{"compound": "NaSbS2", "system": "film, in (001) orientation,, ≈11 Å thick, Na → Tl substitution at the outermost Na sites", "method": "DFT (PBEsol)", "electron affinity χ [eV]": 3.89}
{"compound": "InGa7P2As6", "space_group": "P1, triclinic", "system": "neutral vacant Ga site (VGa) (site 5 of 7), 32 atoms/cell", "method": "r2SCAN+SOC", "computed largest Eg near the Fermi energy [eV]": 0.797, "computed E_gap (HOMO-LUMO) [eV]": 0.000}
{"compound": "RuIrO4", "space_group": "Cmmm, orthorhombic", "system": "neutral Ru on the Ir site (RuIr), 24-atom cell, chemical potentials of the pure elements", "method": "optB88-vdW", "remark": "doubtful: it includes the strain energy of another functional's geometry", "formation energy [eV]": -0.77}
{"compound": "LuPb2SbO6", "space_group": "C2/m, monoclinic", "system": "neutral O self-interstitial (O_{i}), 30-atom cell, chemical potentials of the pure elements", "method": "SevenNet-l3i5 (machine-learned potential)", "remark": "doubtful: the cell's symmetry or starting geometry may have kept it from a lower structure", "formation energy [eV]": 2.68}
{"compound": "Ir6Al2B", "system": "film, in (111) orientation,, ≈9-Å-thick layer, indices in the ordered crystal's lattice basis", "method": "HSE06 hybrid DFT", "electronic DOS in a window of about ±0.2 eV centered on the Fermi energy [states/eV per atom]": 0.565}
{"compound": "Sc5ZrRu6", "space_group": "Immm", "system": "(001) surface, 20.2 Å film", "method": "HSE06 hybrid DFT", "computed electronic band gap [eV]": 0.00}
{"compound": "Ba2InO3F", "space_group": "P4/nmm, tetragonal", "method": "r2SCAN meta-GGA", "lattice constant a [angstrom]": 4.182, "c-axis length [angstrom]": 13.91, "density [g/cc]": 6.230, "mean nearest-neighbour (NN) spacing [angstrom]": 2.341, "shortest interatomic distance [angstrom]": 2.116}
{"compound": "delafossite YCuO2", "space_group": "R-3m, rhombohedral", "system": "Au atom occupying a Cu lattice site (AuCu), 1 out of 7", "method": "HSE06 hybrid DFT", "computed largest Eg near the Fermi energy [eV]": 3.860, "computed E_gap (HOMO-LUMO) [eV]": 3.860, "experiment": "undoped YCuO2 (phase not stated): optical gap 3.5 eV"}
{"compound": "SrMnNiAs2", "space_group": "I-4m2, tetragonal", "system": "(100)-oriented surface, t_film = 8.0 Å", "method": "PBEsol+DMFT", "largest lasting magnetic moment of any d shell in the paramagnetic regime [μ_B]": 3.117, "max. d-shell μ_inst [μ_B]": 3.346}
{"compound": "V2S", "space_group": "P4/nmm, tetragonal", "system": "two-dimensional crystal, 1 ML", "method": "vdW-DF2", "electron work function [eV]": 4.61}
{"compound": "RuCo3Si8", "space_group": "Fmmm, orthorhombic", "system": "Au atom occupying a Co lattice site (AuCo) (site 2 of 2), 1 out of 6", "method": "HSE06 hybrid DFT", "remark": "doubtful: it includes the strain energy of another functional's geometry", "substitutional energy [eV]": 0.91}
{"compound": "chalcopyrite MgGeP2", "system": "Sn atom occupying a P lattice site (SnP), 1 out of 16", "method": "DFT (PBEsol)", "total spin magnetic moment of the cell [μ_B]": 1, "highest spin moment of any atom [μ_B]": 0.208}
{"compound": "La7Bi2SbN2", "space_group": "I4/mmm, tetragonal", "system": "neutral O interstitial (O_{i}), 24 atoms/cell", "method": "r2SCAN meta-GGA", "largest displacement of a host atom [angstrom]": 0.533}
{"compound": "Ta2WSe4Te2", "space_group": "P3m1", "system": "neutral Se vacancy (site 3 of 4), 36-atom cell, from the pure elements", "method": "HSE06 hybrid DFT", "remark": "doubtful: it includes the strain energy of another functional's geometry", "formation energy [eV]": 2.11}
{"compound": "BaCa4Zn", "space_group": "P4/mmm, tetragonal", "system": "(110)-oriented surface, t_film = 8.1 Å", "method": "r2SCAN meta-GGA", "remark": "doubtful", "electronic DOS in a window of about ±0.2 eV centered on the Fermi energy [states/eV per atom]": 1.160}
{"compound": "Co3Ga2Al", "space_group": "P4/mmm, tetragonal", "system": "neutral Co on the Al site (CoAl), 24-atom cell, chemical potentials of the pure elements", "method": "SevenNet-0 (machine-learned potential)", "formation energy [eV]": 1.73}